First-principles data

1. vacuum-separated ZrO2 (101) slab containing 4 cation planes and constructed from the non-centrosymmetric orthorhombic structure (space group Pca2_1), polar axis: c, adsorbates: none: HSE06 on r2SCAN+rVV10 geometries (remark: not checked against measurements; the k-mesh can miss a band edge) EA (bulk band edge, positive polar face) 1.01 eV, E_vac − E_CBM(bulk) at the negative polar face 2.06 eV
2. isolated slab with 7 metal-atom layers built from bulk P21/c Hf0.5Zr0.5O2 in the (010) orientation, alternating Hf and Zr planes, bare surfaces: HSE06 on r2SCAN+rVV10 geometries (remark: not checked against measurements; the k-mesh can miss a band edge) mean electron affinity χ of the two faces, referenced to the bulk conduction band minimum 3.55 eV
3. isolated slab with 8 metal-atom layers built from bulk P21/c HfO2 in the (-101) orientation, with 1 × (3 O → 2 N) substitution on each surface per 35 Å² cell: one-shot HSE06 on r2SCAN+rVV10 orbitals and geometries (remark: not checked against measurements; the k-mesh can miss a band edge) mean electron affinity χ of the two faces, referenced to the bulk conduction band minimum 2.00 eV